Calculated properties

## orthorhombic BaGa₂Se₂Te₂ in Cccm
GGA-PBEsol results
lowest optical phonon at the zone centre (negative if imaginary): 25.79 cm⁻¹

## tetragonal Sc₂GaAlN₄ in P4mm
r²SCAN results
lowest optical phonon at the zone centre (negative if imaginary): -68.65 cm⁻¹

## tetragonal Cs₃RbN₆Cl₂ in P4
GGA-PBEsol results
lowest optical phonon at the zone centre (negative if imaginary): 38.27 cm⁻¹
mean electronic relative permittivity: 2.804
long-wavelength refractive index (mean over directions): 1.674
birefringence (extraordinary less ordinary index): -0.105

## orthorhombic BaY in Cmmm
r²SCAN results
lowest optical phonon at the zone centre (negative if imaginary): 14.80 cm⁻¹

## monoclinic SnZrS₂Te₂ in Cm
rev-vdW-DF2 results
lowest optical phonon at the zone centre (negative if imaginary): 30.62 cm⁻¹

## Ga2B2As3Sb in R3m, on the lattice of Ga2B2P3Sb
MACE-MPA-0 (machine-learned potential) results
lowest optical phonon at the zone centre (negative if imaginary): 40.81 cm⁻¹

## scheelite-type calcium molybdate, +3% biaxial strain in the (110) plane, other dimensions held
GGA-PBEsol results
lowest optical phonon at the zone centre (negative if imaginary): 101.7 cm⁻¹
mean electronic relative permittivity: 3.892
long-wavelength refractive index (mean over directions): 1.973
experimental value: unstrained CaMoO4 (powellite, tetragonal, I41/a): refractive index 1.974 (at 589 nm)

## tetragonal ZrCdGa₂ in P4/mmm
GGA-PBEsol results
lowest optical phonon at the zone centre (negative if imaginary): 112.7 cm⁻¹